Computed values

trigonal Ac2O3(0001) covered by trigonal La2O3(0001), lattice match 2 / r²SCAN+rVV10 / work per unit area to separate the interface into two free surfaces: 2.12 J m-2 / shortest film–substrate distance: 2.39 Å / dipole potential step across the interface: 0.000234 eV
Ir(001) on MgAl2O4(001) (spinel structure) / r²SCAN+rVV10 (remark: this method failed a lab check: a work of adhesion's change between two substrates) / reversible work per unit area to separate the interface into two free surfaces: 1.06 J m-2 / effective work of adhesion min(W_sep, 2γ_metal): 1.06 J m-2 / equilibrium contact angle: 135 deg
Ge0.96875Sn0.03125/Si0.71875Ge0.28125 on Si0.75Ge0.25(001) / HSE06 + SOC / conduction band offset ΔE_c (positive if lower in the first layer): -0.301 eV / valence band offset ΔE_v (positive if lower in the second layer): 0.824 eV / calculated band gap of the first layer: 0.493 eV / calculated band gap of the second layer: 1.02 eV
film of tetragonal MgF2(100) on tetragonal SnF4(001) / r²SCAN+rVV10 with HSE06 band edges / valence band offset ΔE_v (positive if lower in the substrate): -0.600 eV / conduction band offset ΔE_c (positive if lower in the substrate): 3.49 eV
monolayer MoTe2 on Ag(111) / r²SCAN+rVV10 with HSE06 band edges (remark: this method failed a lab check: a barrier's change between two contacts, against spectra) / Schottky barrier Φ_n: 0.431 eV / Schottky barrier Φ_p: 0.945 eV
Au contact on BeTe(110) / r²SCAN with HSE06 band edges (remark: this method failed a lab check: a barrier's change between two contacts on one III–V crystal; this method failed a lab check: a barrier's change between two nitrides or other such compounds on Si or Ge) / Schottky barrier Φ_n: 1.67 eV / Schottky barrier Φ_p: 0.743 eV
SrTl2O4 (Pnma) / HSE06 / calculated direct gap E_g^dir: 1.19 eV
Hf9CdSn2 (P4/mmm) / r2SCAN / bulk modulus B_0: 112 GPa
Fm-3m Na2Te(110) on F-43m InP(110) / r²SCAN+rVV10 / work per unit area to separate the interface into two free surfaces: 0.493 J m-2 / shortest film–substrate distance: 2.80 Å / dipole potential step across the interface: -1.12 eV
Hf(0001) on HfO2(001) (baddeleyite structure) / r²SCAN+rVV10 with HSE06 band edges / Schottky barrier Φ_n: 1.15 eV; vs experiment: Hf on HfO2: Schottky barrier for electrons = 2.15 eV (passive film grown on the metal, in electrolyte, internal photoemission)
Be2RuNi2Zr(111) surface (Cmmm), NSP calculation / r2SCAN / E_surf: 2.57 J m-2
2H-NiSrO3 / r2SCAN / total magnetic moment per atom: 0.00 μB/atom
Be contact on InAs(110) / r²SCAN with HSE06 band edges (remark: this method failed a lab check: a barrier's change between two contacts on one III–V crystal; this method failed a lab check: a barrier's change between two nitrides or other such compounds on Si or Ge) / Schottky barrier Φ_n: -0.726 eV / Schottky barrier Φ_p: 0.976 eV
orthorhombic Sb2S3(100) covered by hexagonal Si3N4(10-10) / r²SCAN+rVV10 / work per unit area to separate the interface into two free surfaces: 0.941 J m-2 / shortest film–substrate distance: 2.05 Å / dipole potential step across the interface: 0.675 eV
monoclinic ScTaO4(010) covered by ferroelectric orthorhombic HfO2(100) / r²SCAN+rVV10 / work per unit area to separate the interface into two free surfaces: 2.68 J m-2 / shortest film–substrate distance: 2.07 Å / dipole potential step across the interface: 0.916 eV
δ-NbN(100) on cubic LiCl(100) / r²SCAN+rVV10 with HSE06 band edges (remark: this method failed a lab check: a barrier's change between two metals on one substrate) / Schottky barrier Φ_n: 3.02 eV / Schottky barrier Φ_p: 4.87 eV